First-principles data

crystal	case	theory	remark	result
Cu diffusion along the Σ13 (510)[001] symmetric tilt grain boundary in fcc Al	-	RPBE	the same calculation in r2SCAN missed its lab check	energy of substitutional Cu relative to the lowest-energy Cu configuration there 0.00 eV; energy of the Cu–vacancy pair on the Al lattice sites above the Cu ground-state configuration there 0.22 eV; excess energy of interstitial or interstitialcy Cu over the most favorable Cu state there 0.11 eV
grain-boundary diffusion of Cu along the (11-22)[1-100] symmetric tilt boundary of hcp Ru	-	RPBE	the same calculation in r2SCAN missed its lab check	energy of substitutional Cu relative to the lowest-energy Cu configuration there 0.00 eV; energy of the Cu–vacancy pair on the Ru lattice sites above the Cu ground-state configuration there 1.99 eV
Cu diffusion along the coincidence interface of Ru(0001) with bcc Ta(110)	matched at 6:5 surface cells, rotated by 19.5°, Ta strained by 0.2% and -1.8%	DFT (PBEsol)	the same calculation in r2SCAN missed its lab check; an idealized interface	energy of substitutional Cu relative to the lowest-energy Cu configuration there 0.00 eV
Cu diffusion along the coherent interface of Al(111) with Ti-terminated TiN(111)	matched at 1:1 surface cells, rotated by 0°, TiN strained by -5.6% and -5.6%	r2SCAN meta-GGA	this method missed its lab check; an idealized interface	energy of substitutional Cu relative to the lowest-energy Cu configuration there 0.00 eV; energy of the Cu–vacancy pair on the Al lattice sites above the Cu ground-state configuration there 0.76 eV
Cu diffusion along the Σ5 (210)[001] symmetric tilt grain boundary in fcc Ir	-	RPBE	the same calculation in r2SCAN missed its lab check	energy of substitutional Cu relative to the lowest-energy Cu configuration there 0.00 eV; energy of the Cu–vacancy pair on the Ir lattice sites above the Cu ground-state configuration there 1.12 eV; excess energy of interstitial or interstitialcy Cu over the most favorable Cu state there 0.55 eV